Simulation summary

At the DFT (PBEsol) level, Y3ZnAl2 (P4/mmm) shows a density of states within about 0.4 eV of the Fermi level of 0.560 states/eV per atom.